Simulation summary

Q: What does r²SCAN give for TiW<sub>3</sub> in #123?
A: The C<sub>abs</sub>/V of a small sphere in water (400–700 nm) is 12 μm²/μm³ and the C<sub>abs</sub>/V of a small sphere in water (700–1350 nm) is 4.9 μm²/μm³.

Task: estimate the r²SCAN result for AlB<sub>10</sub>Ta<sub>4</sub> in #191.
Answer: DOS(E<sub>F</sub>) (with SOC) 0.24 per eV per atom and binding energy per atom relative to free atoms (SOC included) 6.92 eV per atom

Task: estimate the r²SCAN result for AcF<sub>6</sub>H<sub>3</sub> in #160.
Answer: mean Bader effective charge Q<sub>B</sub> of Ac 2.55 e, mean Bader effective charge Q<sub>B</sub> of H 0.75 e and mean Bader effective charge Q<sub>B</sub> of F -0.80 e

Task: estimate the HSE result for Au<sub>3</sub>Ba<sub>6</sub>Sb in #11.
Answer: calculated band gap 0.00 eV

Task: estimate the r²SCAN result for Al<sub>2</sub>MgPd<sub>2</sub> in #127.
Answer: magnesium electric field gradient (V<sub>zz</sub>) 2.64 ×10²¹ V/m², electric field gradient asymmetry η at the magnesium nucleus 0.00, magnitude of the Mg quadrupole coupling constant 12.7 MHz, highest nuclear quadrupole resonance frequency of magnesium 3.81 MHz, palladium electric field gradient (V<sub>zz</sub>) 4.89 ×10²¹ V/m² and electric field gradient asymmetry η at the palladium nucleus 0.77

Q: What does r²SCAN give for MgZn6Ga6 in Immm?
A: The enthalpy of formation is 0.06 eV per atom.

Q: What does r²SCAN give for Hf5Bi in Cmmm?
A: The ε<sub>2</sub> at 3 eV excluding the intraband (Drude) term is 17 and the ε<sub>2</sub> at 5 eV excluding the intraband (Drude) term is 12.

Task: estimate the r²SCAN result for Ag<sub>4</sub>Ga<sub>3</sub>InSr<sub>2</sub> in #115.
Answer: lightness (L*) 88, color coordinate a* -3, CIE b* 7 and chroma in the CIE L*a*b* colour space 8

Q: What does r²SCAN give for InSe2 in Cmcm?
A: The mean Bader effective charge Q<sub>B</sub> of In is 1.23 e and the mean Bader effective charge Q<sub>B</sub> of Se is -0.61 e.

Q: What does r2SCAN+rVV10 give for C<sub>24</sub>H<sub>32</sub>Lu<sub>2</sub>O<sub>22</sub> in #2?
A: The mean Bader basin volume V<sub>Bader</sub> of Lu is 11.4 Å³, the mean Bader basin volume V<sub>Bader</sub> of H is 3.3 Å³, the mean Bader basin volume V<sub>Bader</sub> of C is 9.6 Å³ and the mean Bader basin volume V<sub>Bader</sub> of O is 16.3 Å³.

Task: estimate the HSE result for Cs<sub>2</sub>H<sub>7</sub>KMg<sub>2</sub> in #139.
Answer: calculated minimum direct band gap 4.26 eV and calculated electronic band gap E<sub>g</sub> with SOC included 4.22 eV

Task: estimate the r²SCAN result for Cu3ZnGa in Cmcm.
Answer: reflectance at a wavelength of 450 nm 53 %, reflectance at a wavelength of 550 nm 65 %, reflectance at a wavelength of 633 nm 80 % and reflectance at a wavelength of 650 nm 81 %

Task: estimate the r2SCAN+U result for NiO<sub>6</sub>Sr<sub>2</sub>W in #87.
Answer: in-plane electron effective mass m*<sub>ab</sub> 2.8 m0 and electron effective mass along the c axis 3.8 m0

Task: estimate the r2SCAN with spin–orbit coupling result for Cl<sub>4</sub>H<sub>13</sub>N<sub>5</sub>O<sub>2</sub>RuZn in #36.
Answer: energy separation of the spin-split valence bands 0.00 meV, conduction-band spin splitting 13 meV and linear spin-splitting coefficient of the conduction band 0.06 eV Å

Q: What does r²SCAN give for GePt<sub>2</sub>Y<sub>2</sub> in #15?
A: The C<sub>abs</sub>/V of a small sphere in water (400–700 nm) is 19 μm²/μm³ and the C<sub>abs</sub>/V of a small sphere in water (700–1350 nm) is 5.6 μm²/μm³.

Task: estimate the r²SCAN result for AgCa<sub>2</sub>N<sub>2</sub>Ni in #47.
Answer: nickel electric field gradient (V<sub>zz</sub>) -3.09 ×10²¹ V/m², electric field gradient asymmetry η at the nickel nucleus 0.27, magnitude of the Ni quadrupole coupling constant 12.1 MHz and highest nuclear quadrupole resonance frequency of nickel 6.13 MHz

Q: What does r²SCAN give for Al<sub>4</sub>Au<sub>3</sub>Ba<sub>2</sub>Cu in #115?
A: The Ba 5d PDOS at E<sub>F</sub> (states/eV/Ba atom) is 0.78, the Cu 3d PDOS at E<sub>F</sub> (states/eV/Cu atom) is 0.12, the Au 5d PDOS at E<sub>F</sub> (states/eV/Au atom) is 0.093 and the Al 3p PDOS at E<sub>F</sub> (states/eV/Al atom) is 0.83.

Q: What does r²SCAN give for Ti<sub>2</sub>VZn<sub>2</sub> in #12?
A: The magnitude of the V quadrupole coupling constant is 5.04 MHz, the highest nuclear quadrupole resonance frequency of vanadium is 1.05 MHz, the zinc electric field gradient (V<sub>zz</sub>) is 3.81 ×10²¹ V/m², the electric field gradient asymmetry η at the zinc nucleus is 0.74, the magnitude of the Zn quadrupole coupling constant is 11.3 MHz and the highest nuclear quadrupole resonance frequency of zinc is 3.11 MHz.

Q: What does r2SCAN+rVV10 give for Tl3Mn2USe6 in C2/m?
A: The m<sub>e</sub>* is 1.20 m0.

Task: estimate the r2SCAN with spin–orbit coupling result for Fr<sub>2</sub>PtSe<sub>2</sub> in #71.
Answer: energy separation of the spin-split valence bands 0.00 meV, spin-splitting coefficient α<sub>VB</sub> 0.00 eV Å, conduction-band spin splitting 0.00 meV and linear spin-splitting coefficient of the conduction band 0.00 eV Å

Task: estimate the HSE result for C<sub>18</sub>H<sub>14</sub>BrN in #1.
Answer: calculated band gap 3.92 eV

Q: What does r2SCAN+U+rVV10 give for Cl<sub>8</sub>Cu<sub>2</sub>TcTl in #2?
A: The magnetic moment per atom is 0.00 μB/atom.

Q: What does r²SCAN give for Ba3AuAl4 in Pmmn?
A: The DOS(E<sub>F</sub>) (with SOC) is 0.39 per eV per atom.

Task: estimate the r²SCAN result for AlBaPt<sub>2</sub> in #59.
Answer: barium electric field gradient (V<sub>zz</sub>) -13.9 ×10²¹ V/m², electric field gradient asymmetry η at the barium nucleus 0.48, magnitude of the Ba quadrupole coupling constant 79.4 MHz, highest nuclear quadrupole resonance frequency of barium 41.2 MHz, aluminum electric field gradient (V<sub>zz</sub>) 2.78 ×10²¹ V/m² and electric field gradient asymmetry η at the aluminum nucleus 0.08